Computed values

formula & space group & system & theory & remark & result \\
\hline
tetragonal ordered MnAl0.5In0.5 & P4/mmm & - & PBEsol+DMFT & - & largest lasting moment of a d shell in the paramagnet 3.187 μB; largest instantaneous moment of a d shell 3.408 μB \\
VTe2 & Pa-3 & - & PBEsol+DMFT & - & largest lasting moment of a d shell in the paramagnet 3.085 μB; largest instantaneous moment of a d shell 3.272 μB \\
tetragonal C4H12Br2CuN20 & P4nc & keeping the C4H12Cl2CuN20 lattice & PBEsol+DMFT & - & largest lasting moment of a d shell in the paramagnet 0.752 μB; largest instantaneous moment of a d shell 0.887 μB \\
τ-MnAl & - & - & PBEsol+DMFT & - & largest lasting moment of a d shell in the paramagnet 2.520 μB; largest instantaneous moment of a d shell 2.936 μB \\
tetragonal Hf2FeCo & P4/mmm & - & PBEsol+DMFT & - & largest lasting moment of a d shell in the paramagnet 0.369 μB; largest instantaneous moment of a d shell 1.677 μB; mass enhancement of the quasiparticles 1.566 \\
rhombohedral Nb2W5 & R-3m & - & PBEsol+DMFT & - & largest lasting moment of a d shell in the paramagnet 0.027 μB; largest instantaneous moment of a d shell 1.702 μB; mass enhancement of the quasiparticles 1.022 \\
Na3RhO4 & I4/mmm & - & PBEsol+DMFT & - & largest lasting moment of a d shell in the paramagnet 0.558 μB; largest instantaneous moment of a d shell 1.497 μB; mass enhancement of the quasiparticles 1.356 \\
hexagonal TiN & P-6m2 & keeping the MoN lattice & PBEsol+DMFT & - & largest lasting moment of a d shell in the paramagnet 0.246 μB; largest instantaneous moment of a d shell 1.434 μB; mass enhancement of the quasiparticles 1.313 \\
trigonal Ba3NiNb2O9 & P-3m1 & -0.75% strain applied along the [11-20] axis & PBEsol+DMFT & - & largest lasting moment of a d shell in the paramagnet 1.867 μB; largest instantaneous moment of a d shell 1.909 μB \\
Sr2ZrRuO6 & I4/m & - & PBEsol+DMFT & - & largest lasting moment of a d shell in the paramagnet 1.691 μB; largest instantaneous moment of a d shell 2.046 μB \\
tetragonal Cu2ZnVS4 & I-4 & keeping the Cu2ZnSnS4 lattice & PBEsol+DMFT & - & largest lasting moment of a d shell in the paramagnet 1.387 μB; largest instantaneous moment of a d shell 2.127 μB; mass enhancement of the quasiparticles 2.558 \\
hexagonal Sc6RuTe2 & P-62m & -0.75% strain applied along the [1-100] axis & PBEsol+DMFT & - & largest lasting moment of a d shell in the paramagnet 0.058 μB; largest instantaneous moment of a d shell 1.478 μB; mass enhancement of the quasiparticles 1.010 \\
orthorhombic FeCoPtPd & Pmmm & - & PBEsol+DMFT & - & largest lasting moment of a d shell in the paramagnet 2.750 μB; largest instantaneous moment of a d shell 2.921 μB \\
tetragonal CoPt2Ni5 & I4/mmm & -1.5% strain applied along the [001] axis & PBEsol+DMFT & - & largest lasting moment of a d shell in the paramagnet 1.589 μB; largest instantaneous moment of a d shell 1.860 μB \\
cubic CsCoBr3 & Pm-3m & - & PBEsol+DMFT & not the ground state & largest lasting moment of a d shell in the paramagnet 2.926 μB; largest instantaneous moment of a d shell 2.940 μB \\
Sr4Rh3P & Pmm2 & - & PBEsol+DMFT & - & largest lasting moment of a d shell in the paramagnet 0.123 μB; largest instantaneous moment of a d shell 1.095 μB; mass enhancement of the quasiparticles 1.136 \\
Fe6GaTl & P4/mmm & +0.75% biaxial strain in the (001) plane & PBEsol+DMFT & - & largest lasting moment of a d shell in the paramagnet 2.130 μB; largest instantaneous moment of a d shell 2.492 μB \\
ScNb3C2P2 & P3m1 & +0.5% uniaxial strain along [1-100] & PBEsol+DMFT & - & largest lasting moment of a d shell in the paramagnet 0.094 μB; largest instantaneous moment of a d shell 1.685 μB; mass enhancement of the quasiparticles 1.064 \\
hexagonal SrAuNi4 & P-6m2 & - & PBEsol+DMFT & - & largest lasting moment of a d shell in the paramagnet 0.431 μB; largest instantaneous moment of a d shell 1.003 μB; mass enhancement of the quasiparticles 2.498 \\
monoclinic MnAu8Cu2 & C2/m & (100) biaxial strain, ε = -0.75% & PBEsol+DMFT & - & largest lasting moment of a d shell in the paramagnet 3.836 μB; largest instantaneous moment of a d shell 3.924 μB \\
Ni3Au4 & I4/mmm & -1.2% uniaxial strain along [100] & PBEsol+DMFT & - & largest lasting moment of a d shell in the paramagnet 0.377 μB; largest instantaneous moment of a d shell 1.022 μB; mass enhancement of the quasiparticles 2.445 \\
trigonal Ta3Mn8Mg & P3m1 & keeping the Ta3Mn8Zn lattice & PBEsol+DMFT & - & largest lasting moment of a d shell in the paramagnet 0.676 μB; largest instantaneous moment of a d shell 2.086 μB; mass enhancement of the quasiparticles 1.486 \\
Co2AgSb4 & R-3m & - & PBEsol+DMFT & - & largest lasting moment of a d shell in the paramagnet 0.121 μB; largest instantaneous moment of a d shell 1.349 μB; mass enhancement of the quasiparticles 1.209 \\
monoclinic MnFe4Pt3 & Pm & (001) biaxial strain, ε = -1% & PBEsol+DMFT & - & largest lasting moment of a d shell in the paramagnet 2.365 μB; largest instantaneous moment of a d shell 2.854 μB \\